Calculated properties

Compound & Symmetry & Functional & Result \\
\hline
YCoGe$_{2}$ & Immm, no. 71 & DFT (r2SCAN) & number of electrons in occupied 4d states per Y atom 2.2; yttrium 4d band centre (filled states only, Fermi level at zero) -2.79 eV; number of electrons in occupied 3d states per Co atom 8.0; cobalt 3d band centre (filled states only, Fermi level at zero) -1.52 eV; number of electrons in occupied 4s states per Ge atom 1.4; germanium 4s band centre (filled states only, Fermi level at zero) -8.74 eV \\
Ca$_{2}$Pt$_{2}$Al$_{3}$ & C2/m, no. 12 & DFT (r2SCAN) & number of electrons in occupied 5d states per Pt atom 9.2; platinum 5d band centre (filled states only, Fermi level at zero) -3.93 eV; number of electrons in occupied 3p states per Al atom 2.5; aluminum 3p band centre (filled states only, Fermi level at zero) -3.15 eV \\
MnNbVO6 & Cm & r²SCAN+U & number of electrons in occupied 3d states per Mn atom 5.1; Mn 3d-band center vs. VBM (occupied states) -2.60 eV; number of electrons in occupied 4d states per Nb atom 2.6; Nb 4d-band center vs. VBM (occupied states) -4.76 eV; number of electrons in occupied 3d states per V atom 2.9; V 3d-band center vs. VBM (occupied states) -4.61 eV \\
tetragonal Ta4WGeB2 & I4/mcm & DFT (r2SCAN) & number of electrons in occupied 4p states per Ge atom 3.0; germanium 4p band centre (filled states only, Fermi level at zero) -4.41 eV; number of electrons in occupied 2p states per B atom 2.6; boron 2p band centre (filled states only, Fermi level at zero) -4.23 eV \\
Ca$_{3}$Zn$_{4}$Al$_{7}$ & C2/m, no. 12 & DFT (r2SCAN) & number of electrons in occupied 3d states per Zn atom 9.9; zinc 3d band centre (filled states only, Fermi level at zero) -7.74 eV; number of electrons in occupied 3p states per Al atom 2.8; aluminum 3p band centre (filled states only, Fermi level at zero) -3.02 eV \\
BaPt$_{2}$In$_{9}$ & P6/mmm, no. 191 & DFT (r2SCAN) & number of electrons in occupied 5p states per Ba atom 6.0; barium 5p band centre (filled states only, Fermi level at zero) -15.01 eV; number of electrons in occupied 5d states per Pt atom 9.0; platinum 5d band centre (filled states only, Fermi level at zero) -4.19 eV; number of electrons in occupied 5s states per In atom 1.2; indium 5s band centre (filled states only, Fermi level at zero) -5.71 eV \\
Y$_{5}$Cu$_{2}$Ga & I4/mcm, no. 140 & DFT (r2SCAN) & number of electrons in occupied 4p states per Ga atom 2.7; gallium 4p band centre (filled states only, Fermi level at zero) -1.48 eV \\
VNi$_{2}$PdPt & P2$_{1}$/m, no. 11 & DFT (r2SCAN) & number of electrons in occupied 5d states per Pt atom 8.9; platinum 5d band centre (filled states only, Fermi level at zero) -4.21 eV \\
AgAu2Zn8 & Immm & DFT (r2SCAN) & number of electrons in occupied 4d states per Ag atom 9.8; silver 4d band centre (filled states only, Fermi level at zero) -5.78 eV; number of electrons in occupied 5d states per Au atom 9.8; gold 5d band centre (filled states only, Fermi level at zero) -5.52 eV; number of electrons in occupied 3d states per Zn atom 10; zinc 3d band centre (filled states only, Fermi level at zero) -7.86 eV \\
Ba2CaFeO6 & Fm-3m & r²SCAN+U & number of electrons in occupied 5p states per Ba atom 5.9; barium 5p band centre (filled states only, Fermi level at zero) -10.57 eV; number of electrons in occupied 3d states per Fe atom 5.6; iron 3d band centre (filled states only, Fermi level at zero) -5.22 eV; number of electrons in occupied 2p states per O atom 5.1; oxygen 2p band centre (filled states only, Fermi level at zero) -1.90 eV \\
Cs$_{3}$Cu$_{2}$MnBr$_{8}$ & P-3m1, no. 164 & r²SCAN+U+rVV10 & number of electrons in occupied 4p states per Br atom 5.6; bromine 4p band centre (filled states only, Fermi level at zero) -2.53 eV \\
C$_{10}$H$_{10}$Br$_{4}$Cl$_{2}$N$_{2}$O$_{2}$U & P-1, no. 2 & r²SCAN+rVV10 & number of electrons in occupied 2p states per N atom 3.5; N 2p-band center vs. VBM (occupied states) -7.01 eV; number of electrons in occupied 1s states per H atom 0.6; H 1s-band center vs. VBM (occupied states) -6.33 eV; number of electrons in occupied 6d states per U atom 1.9; U 6d-band center vs. VBM (occupied states) -2.57 eV \\
C8H5ClN4 & P-1 & r²SCAN+rVV10 & number of electrons in occupied 2p states per C atom 2.6; C 2p-band center vs. VBM (occupied states) -5.45 eV; number of electrons in occupied 1s states per H atom 0.7; H 1s-band center vs. VBM (occupied states) -6.13 eV; number of electrons in occupied 2p states per N atom 3.7; N 2p-band center vs. VBM (occupied states) -3.86 eV \\
Rb$_{3}$Ba$_{2}$PaO$_{6}$ & C2/m, no. 12 & DFT (r2SCAN) & number of electrons in occupied 5f states per Pa atom 1.5; Pa 5f-band center vs. VBM (occupied states) -0.99 eV; number of electrons in occupied 2p states per O atom 5.1; O 2p-band center vs. VBM (occupied states) -1.16 eV \\
V$_{8}$Os & I4/mmm, no. 139 & DFT (r2SCAN) & number of electrons in occupied 3d states per V atom 4.0; vanadium 3d band centre (filled states only, Fermi level at zero) -1.46 eV; number of electrons in occupied 5d states per Os atom 7.0; osmium 5d band centre (filled states only, Fermi level at zero) -3.29 eV \\
LaNiCu$_{2}$ & Cmcm, no. 63 & DFT (r2SCAN) & number of electrons in occupied 3d states per Cu atom 9.7; copper 3d band centre (filled states only, Fermi level at zero) -3.06 eV \\
Tl$_{2}$Ag$_{2}$PaSe$_{4}$ & C2/m, no. 12 & r²SCAN+rVV10 & number of electrons in occupied 5f states per Pa atom 1.9; Pa 5f-band center vs. VBM (occupied states) -0.94 eV; number of electrons in occupied 4p states per Se atom 4.5; Se 4p-band center vs. VBM (occupied states) -3.26 eV \\
Ba$_{2}$CoTeO$_{6}$ & C2/m, no. 12 & r²SCAN+U & number of electrons in occupied 5p states per Te atom 1.2; Te 5p-band center vs. VBM (occupied states) -5.73 eV; number of electrons in occupied 2p states per O atom 5.2; O 2p-band center vs. VBM (occupied states) -2.59 eV \\
MnFe & Pmmn, no. 59 & DFT (r2SCAN) & number of electrons in occupied 3d states per Mn atom 5.7; manganese 3d band centre (filled states only, Fermi level at zero) -3.23 eV; number of electrons in occupied 3d states per Fe atom 6.7; iron 3d band centre (filled states only, Fermi level at zero) -2.80 eV \\
Y2Ti2GeSi & P4mm & DFT (r2SCAN) & number of electrons in occupied 4d states per Y atom 2.1; yttrium 4d band centre (filled states only, Fermi level at zero) -1.73 eV; number of electrons in occupied 3d states per Ti atom 2.9; titanium 3d band centre (filled states only, Fermi level at zero) -1.32 eV; number of electrons in occupied 4s states per Ge atom 1.4; germanium 4s band centre (filled states only, Fermi level at zero) -8.56 eV \\
YCu2In5 & Immm & DFT (r2SCAN) & number of electrons in occupied 5p states per In atom 2.2; indium 5p band centre (filled states only, Fermi level at zero) -3.85 eV \\
Sc$_{3}$Cu$_{9}$Ga$_{2}$ & Immm, no. 71 & DFT (r2SCAN) & number of electrons in occupied 3d states per Sc atom 1.9; scandium 3d band centre (filled states only, Fermi level at zero) -2.11 eV; number of electrons in occupied 3d states per Cu atom 9.7; copper 3d band centre (filled states only, Fermi level at zero) -3.29 eV; number of electrons in occupied 4s states per Ga atom 1.3; gallium 4s band centre (filled states only, Fermi level at zero) -6.89 eV \\
Pt12AlSn3 & P4/mmm & DFT (r2SCAN) & number of electrons in occupied 5d states per Pt atom 9.0; platinum 5d band centre (filled states only, Fermi level at zero) -3.51 eV; number of electrons in occupied 3p states per Al atom 2.0; aluminum 3p band centre (filled states only, Fermi level at zero) -5.14 eV; number of electrons in occupied 5s states per Sn atom 1.4; tin 5s band centre (filled states only, Fermi level at zero) -8.17 eV \\
Mg$_{3}$ZrFe$_{8}$ & R3m, no. 160 & DFT (r2SCAN) & number of electrons in occupied 4d states per Zr atom 3.4; zirconium 4d band centre (filled states only, Fermi level at zero) -2.11 eV; number of electrons in occupied 3d states per Fe atom 6.8; iron 3d band centre (filled states only, Fermi level at zero) -2.36 eV \\
Ba$_{3}$Ir$_{4}$In$_{4}$ & I-43m, no. 217 & DFT (r2SCAN) & number of electrons in occupied 5p states per Ba atom 5.9; barium 5p band centre (filled states only, Fermi level at zero) -13.73 eV; number of electrons in occupied 5d states per Ir atom 8.2; iridium 5d band centre (filled states only, Fermi level at zero) -2.37 eV; number of electrons in occupied 5s states per In atom 1.4; indium 5s band centre (filled states only, Fermi level at zero) -5.62 eV \\
Sc12Co5Sb & Immm & DFT (r2SCAN) & number of electrons in occupied 5p states per Sb atom 4.1; antimony 5p band centre (filled states only, Fermi level at zero) -3.41 eV \\
UAuGa & P6$_{3}$/mmc, no. 194 & DFT (r2SCAN) & number of electrons in occupied 6d states per U atom 2.8; uranium 6d band centre (filled states only, Fermi level at zero) -3.36 eV; number of electrons in occupied 5f states per U atom 3.0; uranium 5f band centre (filled states only, Fermi level at zero) -0.88 eV; number of electrons in occupied 5d states per Au atom 9.4; gold 5d band centre (filled states only, Fermi level at zero) -5.43 eV \\
MgGa$_{5}$ & Cm, no. 8 & DFT (r2SCAN) & number of electrons in occupied 4s states per Ga atom 1.3; gallium 4s band centre (filled states only, Fermi level at zero) -5.44 eV; number of electrons in occupied 4p states per Ga atom 2.0; gallium 4p band centre (filled states only, Fermi level at zero) -4.05 eV \\
HfZrTiNi$_{3}$PdAs$_{4}$ & Pm, no. 6 & DFT (r2SCAN) & number of electrons in occupied 4p states per As atom 3.8; arsenic 4p band centre (filled states only, Fermi level at zero) -4.38 eV \\
PrNi$_{5}$Sn & P6$_{3}$/mmc, no. 194 & DFT (r2SCAN) & number of electrons in occupied 5d states per Pr atom 2.6; praseodymium 5d band centre (filled states only, Fermi level at zero) -2.93 eV; number of electrons in occupied 3d states per Ni atom 8.9; nickel 3d band centre (filled states only, Fermi level at zero) -1.86 eV; number of electrons in occupied 5s states per Sn atom 1.4; tin 5s band centre (filled states only, Fermi level at zero) -8.24 eV \\
C$_{6}$H$_{8}$Cl$_{2}$F$_{3}$N$_{3}$ & Cmcm, no. 63 & r²SCAN+rVV10 & number of electrons in occupied 3p states per Cl atom 5.7; Cl 3p-band center vs. VBM (occupied states) -2.31 eV; number of electrons in occupied 2p states per F atom 5.0; F 2p-band center vs. VBM (occupied states) -7.23 eV \\
Li$_{4}$ZrTiO$_{6}$ & C2, no. 5 & DFT (r2SCAN) & number of electrons in occupied 4d states per Zr atom 1.8; Zr 4d-band center vs. VBM (occupied states) -2.88 eV; number of electrons in occupied 3d states per Ti atom 2.0; Ti 3d-band center vs. VBM (occupied states) -2.79 eV; number of electrons in occupied 2p states per O atom 5.1; O 2p-band center vs. VBM (occupied states) -1.79 eV \\